Q: What does PBEsol give for a neutral P vacancy in LuNiP (F-43m) (24-atom cell, from the pure elements)?
A: The defect formation energy is 4.67 eV.

Task: estimate the PBEsol result for a neutral vacancy on the Nb sublattice (site 1 of 4) in HfTaNb₄N₆ (Amm2, orthorhombic) (24-atom cell, μi = μi(pure element)).
Answer: defect formation energy 3.08 eV

Q: What does MACE-MPA-0+D3(BJ) (machine-learned potential) give for a neutral Hf antisite on the Sr site in Sr₂HfO₄ (P4₂/ncm, tetragonal) (28-atom cell, μi = μi(pure element))?
A: The defect formation energy is 1.64 eV.

Q: What does SevenNet-0 (machine-learned potential) give for a neutral Ge vacancy (next to 1 Ge and 3 Si) in Ge2Si3 (P-1) (30-atom cell, Ge-rich)?
A: The defect formation energy is 2.28 eV.

Q: What does rev-vdW-DF2 give for a neutral S antisite on the Se site (site 2 of 3) in PtSeS (P3m1, trigonal) (36-atom cell, μi = μi(pure element))?
A: The defect formation energy is -0.18 eV.

Q: What does PET-OMat-S (machine-learned potential) give for a neutral Mo-on-Te antisite in 2H-MoTe2 (P63/mmc) (under -2% of biaxial strain in the (0001) plane, 24-atom cell, Te-rich) (remark: doubtful: it includes the strain energy of another functional's geometry)?
A: The defect formation energy is 4.73 eV.

Task: estimate the PBE result for a neutral As antisite on the Al site (next to 4 As) in Al₃PAs₂ (I-4m2, tetragonal) (30-atom cell, μi = μi(pure element)).
Answer: defect formation energy 2.28 eV

Q: What does MACE-MPA-0+D3(BJ) (machine-learned potential) give for a neutral Hf vacancy in rutile HfO2 (P42/mnm) (24-atom cell, Hf-rich) (remark: doubtful)?
A: The defect formation energy is 17.14 eV.

Q: What does MACE-MPA-0 (machine-learned potential) give for a neutral B interstitial in ThCr2Si2-type BaPd2As2 (I4/mmm) (25-atom cell, from the pure elements)?
A: The defect formation energy is 1.68 eV.

Task: estimate the SevenNet-0 (machine-learned potential) result for a neutral vacancy on the Mg sublattice in antifluorite Mg₂Ge (Mg-rich limit, 24-atom supercell).
Answer: defect formation energy 1.26 eV

Q: What does PET-OMat-S (machine-learned potential) give for a neutral vacancy on the Ge sublattice (site 1 of 2) in Ge₃Si₃N₈ (C2, monoclinic) (28-atom cell, μi = μi(pure element))?
A: The defect formation energy is 7.78 eV.

Q: What does r2SCAN give for a neutral vacancy on the N sublattice (site 3 of 3) in Ti₃HfCN₃ (R3m, rhombohedral) (biaxially strained by +4.5% in the (0001) plane, supercell of 32 atoms, pure-element chemical potentials)?
A: The defect formation energy is 3.22 eV.

Task: estimate the PBEsol result for a neutral Hf antisite on the Zr site in ZrHfO₄ (P-4m2, tetragonal) (biaxially strained by +1% in the (001) plane, supercell of 24 atoms, pure-element chemical potentials) (remark: doubtful).
Answer: defect formation energy -0.28 eV

Q: What does PBEsol+D3(BJ) give for a neutral As antisite on the Sb site in In₂AlAs₂Sb (Imm2, orthorhombic) (30-atom cell, μi = μi(pure element)) (remark: doubtful: it includes the strain energy of another functional's geometry)?
A: The defect formation energy is -0.16 eV.

Q: What does PET-OMat-S (machine-learned potential) give for a neutral C vacancy in Cs2PtC2 (P-3m1) (30-atom cell, from the pure elements)?
A: The defect formation energy is 4.20 eV.

Q: What does rev-vdW-DF2 give for a neutral vacancy on the Te sublattice (site 1 of 5) in Mo₄S₃Te₅ (Pm, monoclinic) (24-atom cell, μi = μi(pure element))?
A: The defect formation energy is 2.59 eV.